{"compound": "K₂PdICl₄", "space_group": "P2₁/c, #14", "method": "HSEsol", "calculated least direct gap [eV]": 1.72, "density [g/cm³]": 3.18, "energy above competing phases [meV/atom]": 63}